Simulation summary

Formula & System & Functional & Remark & Result \\
\hline
the aqueous cleavage of the Nb-N bond of NbO(OH)2-NHNbO(OH)2 (a cluster model of the oxidised surface of a nitride of Nb) by OH⁻ & 3 further explicit waters, etchant at 1 mol/L, hydrolysis & ωB97M-V/SMD//B3LYP-D4 & this method missed its lab check; includes the metal's uptake of water; the metal may hold too few waters; forms with a further bridge, which can be much lower, were left out & ΔGTS relative to the free reactants for Nb–N bond scission at 25 °C -97.2 kJ/mol; free energy of the product complex with respect to the isolated reactants at 25 °C -165.1 kJ/mol \\
the aqueous cleavage of the Sn-N bond of SnF3-NHSn(OH)3 (a cluster model of the oxidised surface of a nitride of Sn) by OH⁻ & 3 further explicit waters, etchant at 1 mol/L, hydrolysis & ωB97M-V/C-PCM//B3LYP-D4 & this method missed its lab check; no saddle was found, so a constrained structure stands in for it; includes the metal's uptake of water; the metal may hold too few waters; forms with a further bridge, which can be much lower, were left out & ΔGTS relative to the free reactants for Sn–N bond scission at 25 °C -188.2 kJ/mol \\
aqueous oxidation of the Si-Si bond of Si(BH3⁻)(SiH3)(OH)-SiH3 (a cluster model of silicon with boron) by peracetic acid & +3 explicit H2O, 1 M etchant, 1-step oxidation & ωB97M-V/SMD//B3LYP-D4 & this method missed its lab check & activation Gibbs energy ΔG‡ with respect to separated reactants, 2 Si–O bonds forming as Si–Si and O–O bonds break, with 2 H transfers, 25 °C 94.7 kJ/mol \\
the aqueous oxidation of the Si-Si bond of Si(SiH3)F2-SiH3 (a cluster model of silicon) by H2O2 & no further explicit waters, etchant at 1 mol/L, one-step oxidation & DLPNO-CCSD(T)/CBS//B3LYP-D4 plus ωB97M-V/SMD solvation & this method missed its lab check; a closed shell was kept, though an open one is lower & Gibbs free energy of activation from the separated reactants, 2 × Si–O formed, Si–Si and O–O broken, H transferred, T = 25 °C 115.6 kJ/mol \\
the aqueous cleavage of the Hf-O bond of Hf(OH)3-OTi(OH)3 (a cluster model of doped or mixed HfO2) by acid hydrolysis with H3O⁺ & 3 further explicit waters, etchant at 1 mol/L, hydrolysis & r²SCAN-D4/SMD//B3LYP-D4 & this method missed its lab check; includes the metal's uptake of water; the metal may hold too few waters; forms with a further bridge, which can be much lower, were left out & ΔGTS relative to the free reactants for Hf–O bond scission at 25 °C -7.7 kJ/mol \\